Computed values

[r2SCAN] β-silicon nitride, Sb substituting for N, 3-fold Si-coordinated N site, mean distance 1.74 Å, total magnetic moment 0 μB for q = +4 and 1 μB for q = +3 (remark: it has rearranged away from the named sites; an unsure charge correction; one charge would lose its carrier to a band): mass-weighted structural difference ΔQ = (Σ mi ΔR_i²)^½ between charge states +4 and +3 = 2.65 amu^½ Å, largest atomic displacement between the +4 and +3 charge states = 0.21 Å
[r2SCAN] silicon-I, Si-Sn pair (Si_i–Sn_Si), overall spin moment 1 μB when the defect charge is +1, 0 μB when it is 0, metastable arrangement when it is +1 (remark: one charge is never the lowest (negative U); it has rearranged away from the named sites; the pair isn't bound at some charges): mass-weighted structural difference ΔQ = (Σ mi ΔR_i²)^½ between charge states +1 and 0 = 8.84 amu^½ Å, largest atomic displacement between the +1 and 0 charge states = 1.28 Å
[DD-r2SCAN] quartz (silica) in P3_221, Ge substituting for Si, spin state with total moment 0 μB for defect charge 0 and 1 μB for defect charge -1 (remark: the same atoms are lower as another defect): mass-weighted structural difference ΔQ = (Σ mi ΔR_i²)^½ between charge states 0 and -1 = 5.76 amu^½ Å, largest atomic displacement between the 0 and -1 charge states = 0.77 Å
[r2SCAN] polar orthorhombic hafnia in Pca2_1, Y substituting for Hf, spin state with total moment 1 μB for defect charge 0 and 0 μB for defect charge -1 (remark: the same atoms are lower as another defect): mass-weighted structural difference ΔQ = (Σ mi ΔR_i²)^½ between charge states 0 and -1 = 2.65 amu^½ Å, largest atomic displacement between the 0 and -1 charge states = 0.13 Å
[r2SCAN] 4H-silicon carbide, Cl substituting for C, at a hexagonal (h) C lattice site, total spin moment 1 μB in the +2 charge state and 0 μB in the +1 charge state (remark: the spin is unsure): mass-weighted structural difference ΔQ = (Σ mi ΔR_i²)^½ between charge states +2 and +1 = 0.86 amu^½ Å, largest atomic displacement between the +2 and +1 charge states = 0.11 Å
[DD-r2SCAN] InGaZnO4 (IGZO) in P2/m, O vacancy defect, cation-ordered model, O sublattice site surrounded by 3 In + 1 Zn at 2.12 Å on average, spin moment 0 μB at charge +2 and 1 μB at charge +1, higher-energy local minimum at charge +2 (remark: one charge is never the lowest (negative U)): mass-weighted structural difference ΔQ = (Σ mi ΔR_i²)^½ between charge states +2 and +1 = 4.34 amu^½ Å, largest atomic displacement between the +2 and +1 charge states = 0.29 Å
[HSE06] α-gallium nitride, Ir at an interstitial site, spin state with total moment 0 μB for defect charge +1 and 1 μB for defect charge 0: mass-weighted structural difference ΔQ = (Σ mi ΔR_i²)^½ between charge states +1 and 0 = 8.31 amu^½ Å, largest atomic displacement between the +1 and 0 charge states = 0.50 Å